{"compound": "BaGe3Te4", "space_group": "#6", "method": "DFT-r2SCAN", "volume per atom [Å³ per atom]": 32.6}
{"compound": "Al4PAsSb2", "space_group": "#8", "system": "+3% uniaxial deformation along [001]", "method": "DFT-PBEsol", "volume per atom [Å³ per atom]": 25.6}